DFT results

Q: What does HSE06 on r2SCAN geometries give for a Zn atom (bonded to 4 O at 1.85 to 2.08 Å) in amorphous InGaZnO4 (cooled at 3 K/ps) (defect-free, quenched sample 7) (remark: such values missed their lab check; a learned potential made the glass)?
A: The quadrupole coupling C_Q of ⁶⁷Zn is -32.3 MHz.